Calculations on SrAlSiH in P3m1 (at 300 K) with r2SCAN meta-GGA yield an a-axis lattice thermal conductivity of 11 W/(m K), a LTC along the b-axis of 11 W/(m K) and a c-axis phonon thermal conductivity kph of 6.8 W/(m K).
Calculations on SrAg₂P₄O₁₂ in P4/nbm (evaluated at temperature T = 300 K) with r2SCAN meta-GGA yield an a-axis lattice thermal conductivity of 1.6 W/(m K), a LTC along the b-axis of 1.6 W/(m K) and a c-axis phonon thermal conductivity kph of 1.6 W/(m K).
With r2SCAN meta-GGA, we obtain for phe-BeP₂N₄ (evaluated at temperature T = 300 K) a phonon thermal conductivity of 94 W/(m K), a kL (no isotope scattering) of 94 W/(m K), a lattice thermal conductivity including grain-boundary scattering (100 nm grains) of 26 W/(m K), a lattice thermal diffusivity (D_lat) of 42 mm²/s, an isochoric heat capacity Cv of 2.23 MJ/(m³ K) and a heat-capacity-weighted anharmonic linewidth (% of frequency) of 0.22.
Calculations on Ca₂BiMnO₆ in Cmc2₁ (evaluated at temperature T = 600 K) with r2SCAN+U yield a phonon thermal conductivity of 1.2 W/(m K), a kL (no isotope scattering) of 1.2 W/(m K), a lattice thermal conductivity including grain-boundary scattering (100 nm grains) of 1.1 W/(m K), a lattice thermal diffusivity (D_lat) of 0.46 mm²/s, an isochoric heat capacity Cv of 2.66 MJ/(m³ K) and a heat-capacity-weighted anharmonic linewidth (% of frequency) of 7.6.
With r2SCAN meta-GGA, we obtain for monoclinic RuP₄ (evaluated at temperature T = 600 K) a phonon thermal conductivity of 9.9 W/(m K), a kL (no isotope scattering) of 10 W/(m K), a lattice thermal conductivity including grain-boundary scattering (100 nm grains) of 6.7 W/(m K), a lattice thermal diffusivity (D_lat) of 3.9 mm²/s, an isochoric heat capacity Cv of 2.52 MJ/(m³ K) and a heat-capacity-weighted anharmonic linewidth (% of frequency) of 1.1.
Calculations on Rb₂Pt₃S₄ in Fmmm (evaluated at temperature T = 600 K) with r2SCAN+rVV10 yield a phonon thermal conductivity of 1.2 W/(m K), a kL (no isotope scattering) of 1.2 W/(m K), a lattice thermal conductivity including grain-boundary scattering (100 nm grains) of 1.1 W/(m K), a lattice thermal diffusivity (D_lat) of 0.70 mm²/s, an isochoric heat capacity Cv of 1.66 MJ/(m³ K) and a heat-capacity-weighted anharmonic linewidth (% of frequency) of 3.9.
Calculations on Hf₂NiRuSb₂ in I4̄2d (evaluated at temperature T = 600 K) with r2SCAN meta-GGA yield an a-axis lattice thermal conductivity of 5.8 W/(m K), a LTC along the b-axis of 5.8 W/(m K) and a c-axis phonon thermal conductivity kph of 5.4 W/(m K).
With r2SCAN meta-GGA, we obtain for sulvanite-type Cu₃TaS₄ in P4̄3m (evaluated at temperature T = 600 K) a phonon thermal conductivity of 2.2 W/(m K), a kL (no isotope scattering) of 2.2 W/(m K), a lattice thermal conductivity including grain-boundary scattering (100 nm grains) of 1.5 W/(m K), a lattice thermal diffusivity (D_lat) of 1.1 mm²/s, an isochoric heat capacity Cv of 1.95 MJ/(m³ K) and a heat-capacity-weighted anharmonic linewidth (% of frequency) of 6.0.
Calculations on MnVO₄ in Imma (evaluated at temperature T = 600 K) with r2SCAN+U yield a phonon thermal conductivity of 6.0 W/(m K), a kL (no isotope scattering) of 6.0 W/(m K), a lattice thermal conductivity including grain-boundary scattering (100 nm grains) of 5.0 W/(m K), a lattice thermal diffusivity (D_lat) of 1.7 mm²/s, an isochoric heat capacity Cv of 3.57 MJ/(m³ K) and a heat-capacity-weighted anharmonic linewidth (% of frequency) of 4.0.
With r2SCAN meta-GGA, we obtain for SrGeF in R3̄m (evaluated at temperature T = 300 K) an a-axis lattice thermal conductivity of 6.9 W/(m K), a LTC along the b-axis of 6.9 W/(m K) and a c-axis phonon thermal conductivity kph of 6.3 W/(m K).
Calculations on CdGaSbS in R3m (evaluated at temperature T = 300 K) with r2SCAN+rVV10 yield a phonon thermal conductivity of 12 W/(m K), a kL (no isotope scattering) of 12 W/(m K), a lattice thermal conductivity including grain-boundary scattering (100 nm grains) of 5.3 W/(m K), a lattice thermal diffusivity (D_lat) of 8.4 mm²/s, an isochoric heat capacity Cv of 1.45 MJ/(m³ K) and a heat-capacity-weighted anharmonic linewidth (% of frequency) of 0.97.
With r2SCAN meta-GGA, we obtain for CuMg₂(PO₄)₂ in P1̄ (evaluated at temperature T = 300 K) an a-axis lattice thermal conductivity of 15 W/(m K), a LTC along the b-axis of 12 W/(m K) and a c-axis phonon thermal conductivity kph of 11 W/(m K).
With r2SCAN meta-GGA, we obtain for SrTeO₄ in Pbcn (evaluated at temperature T = 600 K) an a-axis lattice thermal conductivity of 1.7 W/(m K), a LTC along the b-axis of 1.1 W/(m K) and a c-axis phonon thermal conductivity kph of 2.1 W/(m K).
With r2SCAN meta-GGA, we obtain for CaBiO₂Cl in P2₁/m (evaluated at temperature T = 600 K) an a-axis lattice thermal conductivity of 0.86 W/(m K), a LTC along the b-axis of 2.6 W/(m K) and a c-axis phonon thermal conductivity kph of 1.6 W/(m K).
With r2SCAN+rVV10, we obtain for CsBa₂SnS₄Cl in I4/mcm (evaluated at temperature T = 600 K) an a-axis lattice thermal conductivity of 0.56 W/(m K), a LTC along the b-axis of 0.56 W/(m K) and a c-axis phonon thermal conductivity kph of 0.83 W/(m K).
Calculations on Ba2Y(CO3)2F3 in Pbcn (at 300 K) with r2SCAN meta-GGA yield a phonon thermal conductivity of 1.6 W/(m K), a kL (no isotope scattering) of 1.7 W/(m K), a lattice thermal conductivity including grain-boundary scattering (100 nm grains) of 1.4 W/(m K), a lattice thermal diffusivity (D_lat) of 0.76 mm²/s, an isochoric heat capacity Cv of 2.15 MJ/(m³ K) and a heat-capacity-weighted anharmonic linewidth (% of frequency) of 3.1.